Computed values

MgIrSn₂ in Cmcm, no. 63, -1.5% uniaxial strain along [001]
functional: LDA
average DOS within approximately ±0.2 eV of the Fermi level: 0.301 states/eV per atom

MgTaCo₂ in Fm3̄m, no. 225
functional: N12
average DOS within approximately ±0.2 eV of the Fermi level: 0.658 states/eV per atom
average Fermi velocity: 3.048 10⁵ m/s
spin polarisation near the Fermi level: 39.04 %
largest local spin magnetic moment μ_spin: 0.489 Bohr magnetons

CoTi₂Si₂ in C2/m, no. 12
functional: TM
average DOS within approximately ±0.2 eV of the Fermi level: 0.757 states/eV per atom

Ti₂WB₂ in P4/mbm, no. 127
functional: vdW-DF2
average DOS within approximately ±0.2 eV of the Fermi level: 0.485 states/eV per atom

Au₃Cu₇ in C2/m, no. 12, +2.4% uniaxial strain along [100]
functional: HISS
average DOS within approximately ±0.2 eV of the Fermi level: 0.206 states/eV per atom

Pd8Ge in I4/mmm
functional: r2SCAN
average DOS within approximately ±0.2 eV of the Fermi level: 1.081 states/eV per atom

Cu₃Pb in Pmmn, no. 59
functional: r2SCAN
average DOS within approximately ±0.2 eV of the Fermi level: 0.281 states/eV per atom

K₂BaIrO₅ in Immm, no. 71, -0.5% biaxial strain in the (001) plane
functional: SG4
average DOS within approximately ±0.2 eV of the Fermi level: 0.693 states/eV per atom
E_strain: 0.662 meV/atom
average in-plane stress (tensile positive): -1.141 GPa

CoTiN₂ in P3m1, no. 156
functional: TASK
average DOS within approximately ±0.2 eV of the Fermi level: 0.434 states/eV per atom
average Fermi velocity: 3.166 10⁵ m/s

Ti₃SSe₃Te₂ in P3m1, no. 156
functional: N12-SX
average DOS within approximately ±0.2 eV of the Fermi level: 0.221 states/eV per atom

Y₂ZnIn in Amm2, no. 38
functional: AM05
average DOS within approximately ±0.2 eV of the Fermi level: 1.030 states/eV per atom
average Fermi velocity: 2.763 10⁵ m/s

Ti6Al2PN in C2/m
functional: HSE06
average DOS within approximately ±0.2 eV of the Fermi level: 0.469 states/eV per atom

LaZrN₂ in R3̄m, no. 166
functional: PBEsol
average DOS within approximately ±0.2 eV of the Fermi level: 0.267 states/eV per atom
average Fermi velocity: 7.410 10⁵ m/s

In3BAs2Sb2 in P3m1
functional: PBEsol
average DOS within approximately ±0.2 eV of the Fermi level: 0.221 states/eV per atom

CaReSb₂ in P4/nmm, no. 129
functional: PBEsol+SOC
average DOS within approximately ±0.2 eV of the Fermi level: 0.654 states/eV per atom

Au in Im3̄m, no. 229
functional: SCAN
average DOS within approximately ±0.2 eV of the Fermi level: 0.272 states/eV per atom
average Fermi velocity: 14.55 10⁵ m/s

CrAu₅ in Cmmm, no. 65
functional: AM05
average DOS within approximately ±0.2 eV of the Fermi level: 0.434 states/eV per atom
spin polarisation near the Fermi level: 5.26 %
largest local spin magnetic moment μ_spin: 3.574 Bohr magnetons

ScPt₅Sb in P4/mmm, no. 123, at 1.5 GPa
functional: r2SCAN+D3(BJ)
average DOS within approximately ±0.2 eV of the Fermi level: 0.145 states/eV per atom

PtGe₄S₃Te₂ in I4mm, no. 107
functional: rSCAN
average DOS within approximately ±0.2 eV of the Fermi level: 0.317 states/eV per atom

IrNiSi in P4/nmm
functional: r2SCAN-L
average DOS within approximately ±0.2 eV of the Fermi level: 0.815 states/eV per atom

TaHg₃ in P6̄m2, no. 187
functional: r2SCAN
average DOS within approximately ±0.2 eV of the Fermi level: 0.532 states/eV per atom
average Fermi velocity: 4.696 10⁵ m/s

IrPdSi in P4/nmm, no. 129, on the lattice of IrNiSi
functional: r2SCAN-L
average DOS within approximately ±0.2 eV of the Fermi level: 0.582 states/eV per atom

CoPt7 in Fm-3m, -2% biaxial strain in the (001) plane
functional: r2SCAN
average DOS within approximately ±0.2 eV of the Fermi level: 0.968 states/eV per atom
spin polarisation near the Fermi level: -15.52 %
largest local spin magnetic moment μ_spin: 2.352 Bohr magnetons
orbital moment of the most magnetic element: 0.037 Bohr magnetons
E_strain: 12.77 meV/atom
average in-plane stress (tensile positive): -7.194 GPa

Zn6IrPt in P4/mmm
functional: TM
average DOS within approximately ±0.2 eV of the Fermi level: 0.280 states/eV per atom

Ta2RuCo3Ni2 in Cmmm
functional: PBEsol
average DOS within approximately ±0.2 eV of the Fermi level: 0.764 states/eV per atom
spin polarisation near the Fermi level: -16.89 %
Hill shear modulus: 132.2 GPa
Young's modulus (Voigt–Reuss–Hill average): 339.2 GPa
largest local spin magnetic moment μ_spin: 0.572 Bohr magnetons
νH: 0.283

TaNbPd in P4/nmm, no. 129, -4.5% biaxial strain in the (001) plane, other dimensions held
functional: SCAN+rVV10
average DOS within approximately ±0.2 eV of the Fermi level: 0.640 states/eV per atom

ScSi2 in Cmcm, +3% shear strain between [010] and [100]
functional: vdW-DF2
average DOS within approximately ±0.2 eV of the Fermi level: 0.401 states/eV per atom

Fe₄IrGa₅ in P4/mmm, no. 123, on the lattice of Fe4IrAl5
functional: MS-B86bl
average DOS within approximately ±0.2 eV of the Fermi level: 0.659 states/eV per atom
spin polarisation near the Fermi level: -55.30 %
largest local spin magnetic moment μ_spin: 1.001 Bohr magnetons

Al₃CoNi in P3m1, no. 156
functional: rSCAN
average DOS within approximately ±0.2 eV of the Fermi level: 0.544 states/eV per atom

Mn2FePt2CoAl2 in P-4m2
functional: vdW-DF-cx
average DOS within approximately ±0.2 eV of the Fermi level: 0.406 states/eV per atom
spin polarisation near the Fermi level: 88.89 %
largest local spin magnetic moment μ_spin: 3.059 Bohr magnetons

HfTiAs in P-62m, on the lattice of HfTiP
functional: PBEsol
average DOS within approximately ±0.2 eV of the Fermi level: 0.849 states/eV per atom

FeSi₂ in I4/mmm, no. 139
functional: HISS
average DOS within approximately ±0.2 eV of the Fermi level: 0.203 states/eV per atom
spin polarisation near the Fermi level: 85.91 %
largest local spin magnetic moment μ_spin: 2.386 Bohr magnetons
structural energy difference relative to the Cmce form: 140.5 meV/atom